{"compound": "Ga replacing Ge at site 6 of an amorphous Ti0.50(Si,Ge)0.50 film in contact with Si0.5Ge0.5 (sample 11, coordination: 1 Ti, 4 Ge, 1 Si)", "method": "r2SCAN (VASP, unrelaxed)", "dopant segregation energy referenced to the bulk [eV]": -0.397, "electron SBH shift [eV]": 0.0907}
{"compound": "a Σ13(320) grain boundary in Mo, second form, with C in hole 1 and C in hole 2", "method": "LDA (Quantum ESPRESSO, on a learned potential's structure)", "segregation energy per defect [eV]": -2.37, "grain boundary energy [J m⁻²]": -0.0359}
{"compound": "Σ = 7 (123) CSL boundary in copper with one S atom in interstice 1 per 2-fold cell", "method": "r²SCAN", "segregation energy per defect [eV]": -0.845, "grain boundary energy [J m⁻²]": 0.68, "grain boundary expansion [Å]": 0.598, "area-specific resistance [fΩ m²]": 0.4571}
{"compound": "O adsorbed on monolayer Os on Ir(111)", "method": "PET-MAD (a learned potential)", "O chemisorption energy at 1/4 ML [eV]": -3.75, "differential adsorption energy of oxygen on going from 1/4 to 1/2 monolayer [eV]": -3.13, "ΔE_ads(O, 1/2 → 1 ML) [eV]": -2.60, "O–surface stretching frequency at 1/4 ML [cm^-1]": 511}
{"compound": "insertion of BF into the H3Si–SiH2Cl bond", "method": "CCSD(T) at the basis limit", "insertion barrier relative to separated reactants [kJ/mol]": 87.46, "reaction energy E_rxn [kJ/mol]": -138.32, "ET − ES of the attacking species [kJ/mol]": 352.78}
{"compound": "chemisorbed oxygen on Sc(0001) with -4% lattice strain", "method": "PET-MAD (a learned potential)", "O chemisorption energy at 1/4 ML [eV]": -7.46, "differential adsorption energy of oxygen on going from 1/4 to 1/2 monolayer [eV]": -7.11, "ΔE_ads(O, 1/2 → 1 ML) [eV]": -7.09, "O–surface stretching frequency at 1/4 ML [cm^-1]": 420}
{"compound": "a Σ19(331) grain boundary in Rh with F for its roomy atom", "method": "r²SCAN", "segregation energy per defect [eV]": -2.41, "grain boundary energy [J m⁻²]": -1.19, "grain boundary expansion [Å]": 0.903, "area-specific resistance [fΩ m²]": 0.5966}
{"compound": "B-doped a-Ti0.50(Si,Ge)0.50/Si0.5Ge0.5 contact (sample 3, dopant on Ge site 3 in plane 4, with 3 Ge and 1 Si neighbors)", "method": "a tunnelling model on HSE06 + SOC", "log₁₀(ρc in Ω·cm²)": -9.34}
{"compound": "C migration along O-Si⁴⁺-O at the Si(001)/SiO2 interface under +4.0% strain (model B, around site 32, Si-O-Si angles 157° and 152°)", "method": "HSE", "defect formation energy E_form, taking the atom in crystalline silicon as the reference [eV]": 3.72, "reaction energy of the hop [eV]": 0.486}
{"compound": "sample 3 of the contact of amorphous Pt0.50Si0.50 on silicon with Si replaced by In at plane 4, site 1 (4 Si neighbours)", "method": "r2SCAN (VASP, relaxed, spin orbit: False)", "dopant segregation energy referenced to the bulk [eV]": -0.0786, "electron SBH shift [eV]": 0.171, "dopant-induced volume change [Å3]": 6.39}
{"compound": "S_Ge defect at film site 9 of Ge/a-Ti0.50Ge0.50 interface sample 2 (coordination environment: 6 Ti, 2 Ge)", "method": "HSE06 + SOC", "dopant segregation energy referenced to the bulk [eV]": -2.56, "electron SBH shift [eV]": 0.00705}
{"compound": "Se-for-Si substitution in layer 5 of a-Ti0.50(Si,Ge)0.50/Si0.5Ge0.5 interface sample 2 (site 1, NN: 2 Ge + 2 Si)", "method": "r²SCAN", "dopant-induced volume change [Å3]": 8.12, "energy retained once the dopant has been removed [eV]": 0.00071, "magnitude of the residual volume change ΔV_res after dopant removal [Å3]": 0.15}
{"compound": "a (10-13) grain boundary in Ru with C in hole 1 and S in hole 2 and S for its roomy atom, in a 2-fold cell", "method": "PET-MAD (a learned potential)", "segregation energy per defect [eV]": -0.501, "grain boundary expansion [Å]": 0.779}
{"compound": "Sb_Si defect at film site 4 of Si/a-Ti0.50Si0.50 interface sample 3 (coordination environment: 7 Ti, 3 Si)", "method": "r2SCAN (VASP, unrelaxed)", "dopant segregation energy referenced to the bulk [eV]": 0.607, "electron SBH shift [eV]": -0.0124}
{"compound": "sample 23 of the contact of amorphous Ti0.50Si0.50 on silicon with Si replaced by B at plane 4, site 1 (4 Si neighbours)", "method": "HSE06 (our DFT code, unrelaxed)", "dopant segregation energy referenced to the bulk [eV]": -0.524, "electron SBH shift [eV]": 0.843}
{"compound": "sample 2 of the contact of amorphous Ti0.50Si0.50 on silicon with Si replaced by Ga at plane 5, site 1 (4 Si neighbours)", "method": "r2SCAN (VASP, relaxed)", "dopant segregation energy referenced to the bulk [eV]": -0.595, "electron SBH shift [eV]": 0.790, "dopant-induced volume change [Å3]": 1.12}
{"compound": "one P atom moving from O to O past Ge (in place of Si⁴⁺) at the interface between (001) silicon and SiO2 (model A, Si-O-Si angles of 161° and 154° around site 30)", "method": "PET-MAD (a learned potential)", "reaction energy of the hop [eV]": -0.582, "energy barrier for the hop [eV]": 0.81}
{"compound": "Al-doped a-Ti0.33(Si,Ge)0.67/Si0.5Ge0.5 contact (sample 4, dopant on Ge site 3 in plane 3, with 3 Ge and 1 Si neighbors)", "method": "r2SCAN (VASP, relaxed)", "dopant segregation energy referenced to the bulk [eV]": -0.818, "electron SBH shift [eV]": 0.492, "dopant-induced volume change [Å3]": 0.473}
{"compound": "N migration along Si⁴⁺-O-Si⁴⁺ in amorphous SiO2 (model A, across site 2, Si-O-Si angle 123°)", "method": "HSE", "defect formation energy E_form, taking the atom in crystalline silicon as the reference [eV]": 3.32, "reaction energy of the hop [eV]": -0.0899, "energy barrier for the hop [eV]": 0.172}
{"compound": "O hopping along O-Si⁴⁺-CH2(for O) in amorphous SiO2, model A (around 79: Si-O-Si 137° and 138°)", "method": "HSE", "reaction energy of the hop [eV]": -3.75, "energy barrier for the hop [eV]": 1.81}
{"compound": "oxygen chemisorbed on a one-atom-thick silver overlayer on the (111) face of aluminum at +7.5 percent strain", "method": "PET-MAD (a learned potential)", "O chemisorption energy at 1/4 ML [eV]": -1.55, "differential adsorption energy of oxygen on going from 1/4 to 1/2 monolayer [eV]": -0.61, "ΔE_ads(O, 1/2 → 1 ML) [eV]": 0.782, "O–surface stretching frequency at 1/4 ML [cm^-1]": 352}
{"compound": "S for Si in plane 2 (site 1, with 3 Ge and 1 Si as neighbours) at a contact of amorphous Ti0.50(Si,Ge)0.50 on Si0.5Ge0.5, sample 11", "method": "a tunnelling model on r2SCAN (our DFT code, unrelaxed)", "log₁₀(ρc in Ω·cm²)": -9.43}
{"compound": "Σ9(114) boundary in molybdenum with sulfur substituting for the host atom at the large-volume site", "method": "LDA (SIESTA, unrelaxed, minimal basis)", "area-specific resistance [fΩ m²]": 0.7576}
{"compound": "(20-21) grain boundary of ruthenium whose interstitial holes 1 and 3 are both filled by O", "method": "PET-MAD (a learned potential, grain ang: 16, relaxed ang: 12)", "segregation energy per defect [eV]": -1.29, "grain boundary energy [J m⁻²]": -0.905, "grain boundary expansion [Å]": 0.618}
{"compound": "Σ = 5 (310) grain boundary in pure copper", "method": "r2SCAN (CP2K, on a learned potential's structure)", "area-specific resistance [fΩ m²]": 0.1478}
{"compound": "oxygen chemisorbed on a one-atom-thick palladium overlayer on the (0001) face of ruthenium at +3 percent strain", "method": "r2SCAN (our DFT code)", "O chemisorption energy at 1/4 ML [eV]": -1.10, "differential adsorption energy of oxygen on going from 1/4 to 1/2 monolayer [eV]": -0.338, "ΔE_ads(O, 1/2 → 1 ML) [eV]": 0.857, "ΔWF at 1/4 ML coverage [eV]": 0.77, "O–surface stretching frequency at 1/4 ML [cm^-1]": 434}
{"compound": "SiCl2 insertion into ClH2Si-Cl", "method": "ωB97M-V (PySCF)", "binding energy Eb of the complex [kJ/mol]": 14.25, "insertion barrier relative to separated reactants [kJ/mol]": 46.25, "reaction energy E_rxn [kJ/mol]": -122.80}
{"compound": "S hopping along Ge(for Si⁰)-Si¹⁺-O at a Si(110)/SiO2 interface, model C (entry 45: Si-Si 2.39 Å, Si-O-Si 141°)", "method": "HSE06 (CP2K, on a learned potential's structure)", "reaction energy of the hop [eV]": 1.68, "energy barrier for the hop [eV]": 2.05}
{"compound": "O_ads on Pt(111) covered with one monolayer of Pd and then dosed with 300 L of O2 at 600 K", "method": "kinetic Monte Carlo on PET-MAD (a learned potential)", "O coverage [ML]": 0.56}
{"compound": "germanium diffusion via O–Si⁴⁺–O around site 12 in SiO2/Si(110) interface model D (∠Si–O–Si = 128° and 127°)", "method": "PET-MAD (a learned potential)", "defect formation energy E_form, taking the atom in crystalline silicon as the reference [eV]": 3.89, "reaction energy of the hop [eV]": 0.992}
{"compound": "O hopping along Sn(for Si⁰)-Si²⁺-CH2(for O) at a Si(001)/SiO2 interface, model A (entry 11: Si-Si 2.33 Å, Si-O-Si 138°)", "method": "PET-MAD (a learned potential)", "reaction energy of the hop [eV]": 0.703, "energy barrier for the hop [eV]": 3.20}
{"compound": "chemisorbed oxygen on Pt(111) with -1% lattice strain", "method": "PET-MAD (a learned potential)", "O chemisorption energy at 1/4 ML [eV]": -2.03, "differential adsorption energy of oxygen on going from 1/4 to 1/2 monolayer [eV]": -1.28, "ΔE_ads(O, 1/2 → 1 ML) [eV]": -0.0467, "O–surface stretching frequency at 1/4 ML [cm^-1]": 463}